First-principles data

compound, symmetry, theory, plasma frequency [eV], rms Fermi velocity ⟨v_F²⟩^(1/2) [×10⁵ m/s], ρ·λ [×10⁻¹⁶ Ω m²], minimum plasma frequency [eV], largest principal value of ω_p [eV], ρλ product along the best axis [×10⁻¹⁶ Ω m²]
YNi6Ga4, "P-6m2, #187", DFT-r2SCAN, 3.57, 3.24, 14.0, 3.50, 3.72, 12.5
PrIrGe, "Pnma, #62", DFT-r2SCAN, 2.32, 3.36, 33.0, 2.04, 2.63, 27.5
Nb6WFe, "I4/mmm, #139", DFT-r2SCAN, 5.28, 5.00, 9.54, 4.22, 5.73, 8.16
Y2AuSe, "Cmcm, #63", DFT-r2SCAN, 3.32, 4.61, 21.8, 1.82, 4.36, 12.5
Ra4SbBr4, "C2/m, #12", r2SCAN+rVV10, 1.71, 3.50, 62.5, 1.00, 2.31, 34.7
Ba2Au2Sn3, "Cmcm, #63", DFT-r2SCAN, 3.06, 5.45, 30.1, 2.57, 3.67, 20.1
NdNi2Si2, "I4/mmm, #139", DFT-r2SCAN, 4.88, 4.80, 11.0, 4.49, 5.57, 9.45
Ca2Pt2In3, C2/m, DFT-r2SCAN, 4.32, 6.94, 19.7, 3.50, 4.95, 16.8
ScTiNi, Pnma, DFT-r2SCAN, 2.28, 2.38, 25.1, 2.00, 2.53, 19.6
PdGe (palladium monogermanide), "P63/mmc, #194", DFT-r2SCAN, 7.19, 9.30, 9.15, 6.85, 7.36, 9.14
Ba2IrPtSn4, Amm2, DFT-r2SCAN, 4.02, 6.46, 20.4, 3.08, 4.46, 16.9
Sr4PdBi2Sb2, "C2/m, #12", r2SCAN+rVV10, 0.84, 3.91, 283, 0.63, 1.05, 187
Ca2Ir2In3Ge, "Cm, #8", DFT-r2SCAN, 4.19, 5.62, 16.3, 2.92, 4.87, 12.0
TiAuGaAl, "Pmmm, #47", DFT-r2SCAN, 4.79, 5.32, 12.3, 4.63, 5.08, 10.7
Ba2Ni2Zn7, "P-1, #2", DFT-r2SCAN, 3.00, 4.03, 23.8, 2.05, 3.47, 18.1
Ag2GaAl4, "R-3m, #166", DFT-r2SCAN, 8.10, 10.9, 8.85, 7.01, 8.60, 8.02
Sc2Fe5C4, "Fmmm, #69", DFT-r2SCAN, 3.16, 2.37, 12.5, 2.67, 3.43, 10.8
ordered Mg1.5Zn0.5Rh, "Cmmm, #65", DFT-r2SCAN, 5.09, 5.27, 11.9, 4.24, 5.53, 9.94
Pd5Cu2, "C2/c, #15", DFT-r2SCAN, 3.64, 2.68, 13.4, 3.14, 4.03, 11.8
ZrPdZn, "Immm, #71", DFT-r2SCAN, 4.57, 4.86, 12.1, 3.94, 5.23, 9.45
Y3IrAl3SnSi, "P-6, #174", DFT-r2SCAN, 2.85, 5.11, 31.9, 2.70, 3.14, 23.3
TiTa6Mo2, "C2/m, #12", DFT-r2SCAN, 5.16, 4.26, 8.23, 3.80, 6.85, 4.75
Ni2PdAl3, "P4/mmm, #123", DFT-r2SCAN, 6.93, 7.96, 8.36, 6.47, 7.14, 7.76
Zr2AlC, "R-3m, #166", DFT-r2SCAN, 4.03, 6.14, 18.8, 2.36, 4.64, 14.1